Calculations on one Nb atom on a free-standing pristine MoTe2 monolayer with the trigonal prismatic 1H structure with rev-vdW-DF2 on r2SCAN+rVV10 geometries (remark: not checked against measurements; the top is a crossing of two electronic states; a trap on the path costs more to leave; assumes that the spin changes freely) yield a through-plane migration barrier across the sheet from the landing site of 0.38 eV.
With r2SCAN+rVV10, we obtain for one Co atom on defect-free freestanding single-layer GaSe (remark: not checked against measurements; a trap on the path costs more to leave) a through-plane migration barrier across the sheet from the landing site of 0.04 eV.
Calculations on single Al atom on suspended single-layer 1T-SnS2 with one V_S in the top face with RPBE on r2SCAN+rVV10 geometries (remark: not checked against measurements; may not be converged; a trap on the path costs more to leave; from below, a trap on the path costs more to leave; the highest hop lies on one face, not in the crossing) yield a through-sheet diffusion barrier from above, starting at the landing site of 0.70 eV and an E_a for penetration of the sheet from below, from the landing site of 2.59 eV.
Calculations on one Ag atom on unsupported 1H-MoS2 monolayer at 2% biaxial tensile strain with a closest pair of S vacancies split between the two faces with rev-vdW-DF2 on r2SCAN+rVV10 geometries (remark: not checked against measurements) yield a through-plane migration barrier across the sheet from the landing site of 2.86 eV.
Calculations on one Cd atom on a free-standing pristine WS2 monolayer with the trigonal prismatic 1H structure with HSE06+rVV10 on r2SCAN+rVV10 geometries (remark: not checked against measurements) yield a through-plane migration barrier across the sheet from the landing site of 8.41 eV.
Calculations on single In atom on freestanding monolayer 1H-MoS2 with a V_Mo defect with HSE06+rVV10 on r2SCAN+rVV10 geometries (remark: not checked against measurements; a trap on the path costs more to leave; leaving the opening costs more; this method shows no barrier at that structure) yield a through-plane migration barrier across the sheet from the landing site of -0.01 eV.
With RPBE on r2SCAN+rVV10 geometries, we obtain for one Pd atom on free-standing intact monolayer h-BN under 2% biaxial tension (remark: not checked against measurements) a through-plane migration barrier across the sheet from the landing site of 6.87 eV.
With HSE06+rVV10 on r2SCAN+rVV10 geometries, we obtain for free-standing defect-free H-phase WSe2 monolayer with one W adatom, at 4% biaxial tensile strain (remark: not checked against measurements; the top is a crossing of two electronic states; a trap on the path costs more to leave; assumes that the spin changes freely) a through-plane migration barrier across the sheet from the landing site of 0.04 eV.
With HSE06+rVV10 on r2SCAN+rVV10 geometries, we obtain for one Ag atom on free-standing pristine monolayer 1T-TiS2 (remark: not checked against measurements) a through-plane migration barrier across the sheet from the landing site of 2.85 eV.
Calculations on one Ru atom on a free-standing pristine MoSe2 monolayer with the trigonal prismatic 1H structure with HSE06+rVV10 on r2SCAN+rVV10 geometries (remark: not checked against measurements) yield a through-plane migration barrier across the sheet from the landing site of 1.09 eV.
With r2SCAN+rVV10, we obtain for one Ir atom adsorbed on 6% biaxially tensile-strained free-standing monolayer h-BN with a single B vacancy (remark: not checked against measurements; leaving the opening costs more) a through-plane migration barrier across the sheet from the landing site of 0.77 eV.
With RPBE on r2SCAN+rVV10 geometries, we obtain for one In atom on free-standing graphene with a six-atom hole (one ring) whose 6 rim atoms each carry one H (remark: not checked against measurements) a through-plane migration barrier across the sheet from the landing site of 2.33 eV.
Calculations on one Li atom on free-standing monolayer 1T-HfS2 with one S vacancy in the upper face with RPBE on r2SCAN+rVV10 geometries (remark: not checked against measurements; a trap on the path costs more to leave) yield a through-sheet diffusion barrier from above, starting at the landing site of 1.99 eV and an E_a for penetration of the sheet from below, from the landing site of 2.19 eV.
Calculations on one Mo atom on free-standing monolayer 1H-WSe2 with two neighbouring empty Se columns with rev-vdW-DF2 on r2SCAN+rVV10 geometries (remark: not checked against measurements; leaving the opening costs more) yield a through-plane migration barrier across the sheet from the landing site of 1.17 eV.
Calculations on one Sn adatom on defective free-standing monolayer 1T-PtSe2 (one Pt vacancy) with RPBE on r2SCAN+rVV10 geometries (remark: not checked against measurements; may not be converged; the atom pulls one of the sheet's from its place; a trap on the path costs more to leave; from below, a trap on the path costs more to leave; assumes that the spin changes freely; leaving the opening costs more) yield a through-sheet diffusion barrier from above, starting at the landing site of 1.37 eV and an E_a for penetration of the sheet from below, from the landing site of 1.16 eV.
With r2SCAN+rVV10, we obtain for an isolated Na atom on unsupported graphene with a divacancy whose rim has 4 C sites occupied by N (remark: not checked against measurements; leaving the opening costs more) a through-plane migration barrier across the sheet from the landing site of 1.01 eV.